Computed values

When LuAlO3 (Pnma) is calculated with HSEsol, the net moment is 0.00 μB/atom.